β-trisilicon tetranitride, vacancy-H pair (V$_\text{N}$–H$_\text{i}$), charge +1, spin 1/2, on the N site with 3 Si at a mean 1.73 Å, about Cs symmetry, nucleus: N with 3 Si at 1.71 to 1.75 Å, 1.71 Å from the atom with the most spin, mean of 2 alike by HSE06 (remark: this charge is never the stable one) → a$_{iso}$(¹⁴N) 11.4 MHz, ¹⁴N anisotropic hyperfine constant b (A∥ = a + 2b) 2.07 MHz, ¹⁴N NQCC -2.29 MHz, EFG asymmetry parameter η 0.17, spin density integrated over the atom's Voronoi cell 0.041 electrons, s-projected spin magnetization within the atom's PAW sphere 0.004 electrons